{"compound": "Ni2PtSn", "space_group": "Fm-3m", "method": "r²SCAN", "Ni-3d N(EF) per eV per Ni atom": 0.63, "Pt-5d N(EF) per eV per Pt atom": 0.40, "Sn-5s N(EF) per eV per Sn atom": 0.046, "Sn-5p N(EF) per eV per Sn atom": 0.29}
{"compound": "Au4Sn2GeBi", "space_group": "I4/mmm", "method": "r²SCAN", "Au-5d N(EF) per eV per Au atom": 0.10, "Sn-5s N(EF) per eV per Sn atom": 0.081, "Sn-5p N(EF) per eV per Sn atom": 0.59, "Ge-4s N(EF) per eV per Ge atom": 0.049, "Ge-4p N(EF) per eV per Ge atom": 0.68, "Bi-6s N(EF) per eV per Bi atom": 0.033}